First-principles data

| compound | symmetry | method | E_form [eV atom⁻¹] |
|---|---|---|---|
| AuGe4P2 | C2/m | SG4 | 0.01 |